Calculated properties

With DFT-PBEsol, we obtain for CaHfGeO₅ [C2/c, No. 15] a lowest optical phonon at the zone centre (negative if imaginary) of -27.91 cm⁻¹, a mean electronic relative permittivity of 3.843 and a long-wavelength refractive index (mean over directions) of 1.960.
Experiment gives unstrained V2O5 (Pmmn) an electronic permittivity of 4 and a refractive index of 2.42. With DFT-PBEsol, we obtain for high-pressure δ-V₂O₅ (strained +3% in shear between [001] and [010]) a lowest optical phonon at the zone centre (negative if imaginary) of 115.0 cm⁻¹, a mean electronic relative permittivity of 9.101 and a long-wavelength refractive index (mean over directions) of 3.017.
Calculations on hafnium palladium silicide (Hf₂PdSi₂) [Immm, No. 71] with vdW-DF2 yield a lowest optical phonon at the zone centre (negative if imaginary) of 97.97 cm⁻¹.
Calculations on intermetallic MnRh₂Al₃ [P4/mmm, No. 123] (biaxially strained by +1.5% in the (001) plane, cell otherwise fixed) with DFT-PBEsol yield a lowest optical phonon at the zone centre (negative if imaginary) of 116.7 cm⁻¹.
Calculations on Pr₂Cu₂GeSn [P6̄m2, No. 187] with SevenNet-l3i5 (machine-learned potential) yield a lowest optical phonon at the zone centre (negative if imaginary) of -34.82 cm⁻¹.
With DFT-PBEsol, we obtain for ordered Si₀.₅Ge₀.₁₂₅Sn₀.₃₇₅ [Cm, No. 8] (-3% strain along [100], no Poisson relaxation) a lowest optical phonon at the zone centre (negative if imaginary) of 43.43 cm⁻¹.
With Stillinger-Weber (force field), we obtain for CdHg₃S₂Te₂ [R3m, No. 160] a lowest optical phonon at the zone centre (negative if imaginary) of 32.26 cm⁻¹.
Calculations on Mg4Cd2Te3S3 [P1] with DFT-PBEsol yield a lowest optical phonon at the zone centre (negative if imaginary) of 37.17 cm⁻¹, a mean electronic relative permittivity of 5.761 and a long-wavelength refractive index (mean over directions) of 2.400.
Calculations on ordered Mg₀.₅Hg₀.₅Te [P4̄m2, No. 115] (+0.5% biaxial strain parallel to (001)) with DFT-r2SCAN yield a lowest optical phonon at the zone centre (negative if imaginary) of 31.63 cm⁻¹.
Calculations on Ta3W6NbNi2 [Immm] (on the lattice of Ta3W6NbMo2) with PET-OMat-S (machine-learned potential) yield a lowest optical phonon at the zone centre (negative if imaginary) of 87.94 cm⁻¹.
Calculations on ordered SnS₀.₄Te₀.₆ [Cm, No. 8] (+2% biaxial strain parallel to (001)) with vdW-DF2 (remark: doubtful: it relaxed to a cell whose proportions differ from the given one's by over 8%) yield a lowest optical phonon at the zone centre (negative if imaginary) of 27.44 cm⁻¹.
With DFT-r2SCAN, we obtain for α-cristobalite SiO₂ a lowest optical phonon at the zone centre (negative if imaginary) of 50.47 cm⁻¹.
Calculations on intermetallic BaPtZn [P6₃/mmc, No. 194] (uniaxial strain ε = -1% along [112̄0]) with PET-OMat-S (machine-learned potential) yield a lowest optical phonon at the zone centre (negative if imaginary) of 44.46 cm⁻¹.
With PET-OMat-S (machine-learned potential), we obtain for KGeAs [R3m, No. 160] a lowest optical phonon at the zone centre (negative if imaginary) of 84.34 cm⁻¹.
With HISS+SOC, we obtain for ordered Si₁.₅Ge₁.₅N₄ [R3̄m, No. 166] a lowest optical phonon at the zone centre (negative if imaginary) of 239.6 cm⁻¹.
Calculations on Nb₃C₂As [P6₃/mmc, No. 194] with PET-OMat-S (machine-learned potential) yield a lowest optical phonon at the zone centre (negative if imaginary) of 74.39 cm⁻¹.
With DFT-r2SCAN, we obtain for nickel silicide (NiSi) [Pmmn, No. 59] (strained +3% in shear between [010] and [100]) a lowest optical phonon at the zone centre (negative if imaginary) of 180.2 cm⁻¹.
With DFT-PBEsol, we obtain for SrCaGe2Se4 [P2/m] (+1.2% biaxial strain in the (001) plane) a lowest optical phonon at the zone centre (negative if imaginary) of 11.31 cm⁻¹.
Calculations on ordered TlI₀.₅Cl₀.₅ [Amm2, No. 38] (-1% biaxial strain parallel to (001)) with r²SCAN+rVV10 yield a lowest optical phonon at the zone centre (negative if imaginary) of 15.98 cm⁻¹.
Calculations on zirconium nitride (Zr₃N₄) [R3̄m, No. 166] (+1.6% biaxial strain parallel to (0001)) with DFT-PBEsol yield a lowest optical phonon at the zone centre (negative if imaginary) of 79.81 cm⁻¹.
With PET-OMat-S (machine-learned potential), we obtain for intermetallic ZnPt₂In [Pmm2, No. 25] a lowest optical phonon at the zone centre (negative if imaginary) of 42.14 cm⁻¹.
As measured, ZnS (phase not stated) at ambient pressure has an electronic permittivity of 5.2. As measured, ZnS (wurtzite, P63mc) at ambient pressure has a size of the birefringence of 0.02. As measured, ZnS (zincblende, F-43m) at ambient pressure has a refractive index of 2.36 (single crystal, n0). Calculations on zinc sulfide (ZnS) [P6₃mc, No. 186] (pressurized to 2.5 GPa) with DFT-PBEsol yield a lowest optical phonon at the zone centre (negative if imaginary) of 19.68 cm⁻¹, a mean electronic relative permittivity of 6.083, a long-wavelength refractive index (mean over directions) of 2.466 and a birefringence (extraordinary less ordinary index) of 0.003.
With DFT-PBEsol, we obtain for intermetallic MgPt₅ [Cmmm, No. 65] (uniaxial strain ε = +1.5% along [100]) a lowest optical phonon at the zone centre (negative if imaginary) of 91.64 cm⁻¹.
Calculations on intermetallic CaScCu₂Pb₂ [P3̄m1, No. 164] (+0.5% biaxial strain parallel to (0001)) with DFT-r2SCAN yield a lowest optical phonon at the zone centre (negative if imaginary) of 57.54 cm⁻¹.
With DFT (LDA), we obtain for Ba2AlBiO6 [Fm-3m] a lowest optical phonon at the zone centre (negative if imaginary) of 89.06 cm⁻¹.
With PET-MAD-S 1.6 (machine-learned potential), we obtain for sodium lithium tin bromide (NaLiSn₂Br₆) [R3, No. 146] (lattice parameters set to NaLiSn₂Cl₆ values) a lowest optical phonon at the zone centre (negative if imaginary) of 44.98 cm⁻¹.
Calculations on H₂Mg₂O₃ [P3̄m1, No. 164] with HSE06+D3(BJ) yield a lowest optical phonon at the zone centre (negative if imaginary) of 155.4 cm⁻¹.
With PET-OMAD-S (machine-learned potential), we obtain for NbTaAl6 [C2/m] a lowest optical phonon at the zone centre (negative if imaginary) of 124.6 cm⁻¹.
With DFT-PBEsol, we obtain for scandium indium gallium oxide (Sc₄In₃GaO₁₂) [P1̄, No. 2] a lowest optical phonon at the zone centre (negative if imaginary) of -84.35 cm⁻¹, a mean electronic relative permittivity of 4.973 and a long-wavelength refractive index (mean over directions) of 2.230.
Calculations on sodium zinc gallium oxide (NaZn₂GaO₄) [I4̄2m, No. 121] with DFT-PBEsol yield a lowest optical phonon at the zone centre (negative if imaginary) of 138.1 cm⁻¹, a mean electronic relative permittivity of 4.042, a long-wavelength refractive index (mean over directions) of 2.010 and a birefringence (extraordinary less ordinary index) of 0.008.
With DFT-PBEsol, we obtain for Cd₂YAsO₆ [R3, No. 146] a lowest optical phonon at the zone centre (negative if imaginary) of 79.46 cm⁻¹, a mean electronic relative permittivity of 4.801, a long-wavelength refractive index (mean over directions) of 2.191 and a birefringence (extraordinary less ordinary index) of -0.059.
With DFT-PBEsol, we obtain for Ta5NbC4 [P4/m] (at 1.5 GPa) a lowest optical phonon at the zone centre (negative if imaginary) of 91.11 cm⁻¹.